First-principles data

Pb<sub>3</sub>O<sub>2</sub>S (space group P-3m1, No. 164) by MACE-MPA-0 (machine-learned potential) → elastic constant C<sub>11</sub> 73.48 GPa, elastic constant C<sub>12</sub> 94.03 GPa, elastic constant C<sub>13</sub> 61.81 GPa, elastic constant C<sub>33</sub> 97.65 GPa, elastic constant C<sub>44</sub> 9.06 GPa
ScAl<sub>2</sub>GaO<sub>6</sub> (space group R3, No. 146) by GGA-PBEsol → frequency of the lowest Γ-point optical mode (negative values denote imaginary frequencies) 193.3 cm^-1, direction-averaged optical dielectric constant 3.991, directionally averaged long-wavelength refractive index 1.998, optical anisotropy Δn (n<sub>e</sub> − n<sub>o</sub>) -0.030
ordered GaSe<sub>0.5</sub>S<sub>0.5</sub> (space group P3m1, No. 156), (0001)-plane biaxial strain: -4.5% by r2SCAN+rVV10 → electron effective mass 0.46 m0
YSi<sub>2</sub>TaO<sub>8</sub> (space group I-4m2, No. 119), +4.5% [001]/[110] shear strain by SevenNet-0 (machine-learned potential) → energy difference ΔE with respect to the unstrained lattice 5.371 meV atom⁻¹, shearing stress 3.378 GPa
ordered Si<sub>2.5</sub>Ge<sub>0.5</sub>P<sub>4</sub> (space group Pm, No. 6) by PET-OMat-S (machine-learned potential) → atomic volume 20.7 Å^3/atom
AlCoPtNi (space group Pmm2, No. 25) by GGA-PBEsol → formation energy from the elements -0.36 eV atom⁻¹
Hf<sub>2</sub>TiCN<sub>2</sub> (space group Imm2, No. 44), (001)-plane biaxial strain: +1.5% by SevenNet-0 (machine-learned potential) → energy difference ΔE with respect to the unstrained lattice 6.936 meV atom⁻¹, half-trace of the in-plane stress tensor (compression negative) 6.476 GPa
GaAl3O6 (space group R-3) by PET-OMAD-S (machine-learned potential) → atomic volume 8.9 Å^3/atom